Sn2GeSi5 (P-42m)
functional: PBEsol
remark: doubtful: the gap is so narrow that the bands may be crossed or inverted
calculated minimum direct band gap: 0.241 eV